Crystal, Space group, Case, Functional, Result
trigonal Pt₃VTe₈, "P-3m1, No. 164", "Hf substitutional on Pt (site 2 of 2), sublattice concentration 1/9", rVV10, a-axis lattice constant 4.062 angstrom; lattice constant c 23.10 angstrom; mean distance between the dopant and its 6 nearest neighbours 2.899 angstrom; per-atom volume change ΔV/V_0 2.339 %
hexagonal Bi₂Si₃O₉, "P6₃/m, No. 176", "Re substitutional on Si, sublattice concentration 1/6", PBEsol, net spin magnetic moment per cell 1 μ_B
(11-20)-oriented rhombohedral Al₄Cu₃ surface, "R-3m, No. 166", thickness t = 7.0 Å, optB88-vdW, average DOS within approximately ±0.2 eV of the Fermi level 0.417 states/eV per atom
monoclinic B₄PAs₂Sb, "Cm, No. 8", -, EV93, mean electronic dielectric constant ε_∞ 10.01; polarization-averaged long-wavelength refractive index 3.163